Calculated properties

* monoclinic ZrO2(-111) hydroxylated to 4.5 bridged OH groups/nm², surface Zr atom (bonded to 6 O, and to O of the adsorbate; 1.7 Å below the adsorbate-free surface's top heavy atom) beside reacted CF3COOH (split into C2F3O2 (on Zr) and H (on O)), adsorbed at an areal density of 0.75/nm²: r2SCAN ΔSCF on r2SCAN+rVV10 geometries (remark: its lab check passed, but had no case like this; other products may be lower; less sure for a transition metal in a compound) zirconium 3d5/2 core-electron binding energy shift (ΔCEBE) from the same level in the substrate 0.20 eV, initial-state Zr 3d5/2 chemical shift referenced to the substrate signal 0.12 eV, final-state contribution to the Zr 3d5/2 core-level shift relative to the substrate peak 0.08 eV
* amorphous Al2SiO5, reaction Si-O + NH3 → Si-NH2 + H-O of one molecule with one Si-O bond, at one 1.66 Å bond picked as typical, with the attacked Si bonded to 4 O, and the leaving O to 1 Si and 2 Al at angles of 106° and 116° to the bond: r2SCAN on r2SCAN+rVV10 geometries (remark: barely checked against measurements; a learned potential made the glass; other bonds change too; probably about 0.2 eV too low, to judge by coupled cluster on molecules; the search is unsure in glasses with a metal; includes the molecule's move from another atom, where it may react more easily; the attacked bond doesn't fully break) activation energy relative to the molecule's lowest-energy state next to the bond 2.74 eV
* Mo(C2H5)Cl4* + H* → MoCl4* + C2H6* on Mo(110): harmonic transition-state theory on rev-vdW-DF2 (remark: this method missed its lab check on barriers; only an estimate, as no saddle converged; a reactant or product has no intact minimum; further bonds break past the saddle) log10 of the backward rate constant in site⁻¹ s⁻¹ at 300 °C and unit coverages -3.9
* gaseous SiHFI2, name: fluorodiiodosilane: ωB97M-V//ωB97X-D3(BJ) I 5p component of the MO emptied upon vertical ionization 99 %, rms radius of the hole orbital for vertical ionization 2.5 angstrom
* alpha-quartz silicon dioxide, Pd-for-Si substitution, μ_tot(q = 0) = 2 μB, μ_tot(q = -1) = 1 μB, q = -1 in a metastable atomic configuration: r2SCAN meta-GGA (remark: the spin is unsure; a lower state was found) mass-weighted lattice relaxation ΔQ between the 0 and -1 charge states 3.43 amu^½ Å, ΔR_max between charge states 0 and -1 0.36 angstrom
* am-Al2O3 with a surface F concentration of 7.2 at./nm², surface O atom (bonded to Al, and to W of the adsorbate; level with the adsorbate-free surface's top heavy atom) beside intact adsorbed WF6, adsorbed at an areal density of 0.90/nm²: r2SCAN on r2SCAN+rVV10 geometries (remark: one small patch, and a learned potential made the glass; the surface is metastable, as it has a lower form; a bond of the surface opens; less sure, as electrons probably drifted into a level that the hole pulls down) Bader charge of O with the core hole (hole charge included) -0.71 e
* copper (space group Fm-3m, no. 225), substitutional Si-P pair (both on Cu sites), separated by 3.70 Å, their lattice sites by 3.57 Å, 4 host atoms adjacent to both, 108-site supercell: r2SCAN meta-GGA (remark: this method missed its lab check on indium's pairs in Cu and Ag; may not be converged with the k-mesh) binding energy Eb (positive values indicate an attractive interaction) -0.014 eV
* [Sc(HO2)(OH)(H2O)4]⁺ cation in water, distorted pentagonal bipyramidal, singlet, ligand bound by 1 O and 1 OH, protonated at coordinated O; ligand, in any protonation state: peroxide: B3LYP-D4/C-PCM with no outer waters Sc–O(ligand) bond length 2.035 angstrom, bond length from Sc to the ligand's OH 2.219 Å, Sc–O(hydroxide) bond distance 1.956 angstrom, shortest bond distance between scandium and an aqua ligand 2.231 angstrom, length of the longest scandium–water bond 2.270 angstrom
* dissociation of an adsorbed C6 chain into 2 adsorbed CCC fragments on the Si-terminated NiSi2(111) surface, chain-C6: a chain of bare carbon atoms: rev-vdW-DF2 (remark: this method missed its lab check; the surface itself rearranges; a much lower path may exist) transition-state energy relative to the adsorbed reactant 2.45 eV
* tungsten (space group Im-3m, no. 229), O on an interstitial site at the 1/2⟨111⟩ dislocation of screw character, b = 1/2⟨111⟩, line direction ⟨111⟩, defect spacing of 8.2 Å along the line: DFT (PBEsol) nearest-neighbor distance of O at the dislocation core 2.11 angstrom, Löwdin charge on O at the dislocation core -0.56 e, separation between the most favourable binding site and the centre of the dislocation core 1.5 angstrom, excess Voronoi cell volume at its preferred segregation site in the solute-free core 2.8 %
* SiC (space group P63mc), Si vacancy at the Si core of the basal 90° Shockley partial, 4H polytype, Burgers vector 1/3⟨1-100⟩, line along ⟨11-20⟩, glide plane (0001), core structure: glide set, with the double-period reconstruction, one defect per 12.3 Å of line: HSE06 on r2SCAN geometries (remark: not checked against measurements; a neighbour fills the vacancy at the core or in the bulk) bulk defect level (+2/+1) above Ev 1.31 eV, bulk defect level (+1/-1) above Ev 2.05 eV, bulk defect level (-1/-2) above Ev 2.41 eV, bulk defect level (-2/-3) above Ev 2.68 eV
* amorphous ternary oxide containing indium and gallium in a mole ratio of 1 to 1, Ga atom (neighbours O at 1.83, 1.84 and 1.88 Å; H at 1.58 Å; nearest metal Ga at 2.97 Å; 1.58 Å from the defect) at an O vacancy holding one H (charge 0; as H on metal; the missing O was bonded to 2 In and 1 Ga; nearest metals Ga at 1.8 Å, In at 2.3 Å, In at 2.6 Å, In at 3.7 Å and In at 3.7 Å): LAK on r2SCAN geometries (remark: a learned potential made the glass; it may ionize in a larger cell; this form is never the stable one in HSE06) l = 0 component of the spin population in the atom's PAW augmentation sphere 0.011 electrons, p component of the local spin magnetization in the PAW sphere 0.013 electrons, d spin density integrated over the atom's PAW sphere 0.001 electrons
* hexagonal gallium(III) nitride, vacancy-H pair (V_Ga–H_i), net magnetization 1 μB (q = -1), 0 μB (q = -2): r2SCAN meta-GGA (remark: this method missed its lab check) (−/2−) CTL above the VBM 1.27 eV, (−/2−) CTL below the CBM 1.10 eV
* H⁺ release from aqueous [Zn(OH)(H2O)5]⁺ with elimination of H2O to form dissolved [Zn(OH)2(H2O)3]: PBE0-D3(BJ)/SMD//B3LYP-D4 with 12 explicit outer waters (remark: the same calculation in ωB97M-V/SMD missed its lab check; the method's mean absolute error on like measurements is 2.2 log units) pK_a at 25 °C 7.0
* amorphous mixed oxide of indium, gallium and zinc in the atomic proportions 1:1:2, O atom (bonded to 1 In, 1 Ga and 2 Zn; 3.10 Å from the defect) at an O vacancy holding one H (charge -1; as H on metal; the missing O was bonded to 3 In and 1 Zn; nearest metals Zn at 1.9 Å, In at 2.2 Å, In at 2.6 Å, In at 3.1 Å and Zn at 3.7 Å): LAK on r2SCAN geometries (remark: such values missed their lab check; a learned potential made the glass; metals trap two of the electrons, and in HSE06 such forms are almost never as stable as charge +1; includes a lasting rearrangement of the glass) oxygen-17 quadrupolar coupling C_Q 2.77 MHz
* gaseous Al3(OMe)3Cl6, from the crystal with space group P21/c, 4 formula units per primitive cell: rev-vdW-DF2 total dipole moment μ_tot 2.28 D, harmonic frequency of the softest vibrational mode 18 cm^-1, average Al-Cl bond distance 2.107 angstrom, average Al-O bond distance 1.834 angstrom